DFT results

Task: estimate the r2SCAN with HSE06 band edges result for a C atom occupying an Al lattice site (C_Al) in ordered Sc0.125Al0.875N (#8) (ordered alloy, Wyckoff position 2a, coordinated by 4 N at an average distance of 1.91 Å) (remark: a charge may not be stable; this method missed its lab check).
Answer: minimum stable charge q_min -3 e